DFT results

We ran r2SCAN+rVV10 on a CuInP2S6-type monolayer of AgSbP2Se6 (relaxed from a polar start, dipole pointing down) (remark: not checked against measurements; it has no polar well) and found that its distance between the top and bottom atomic planes is 3.56 angstrom and its electric potential of the vacuum above relative to the vacuum below is -0.002 V.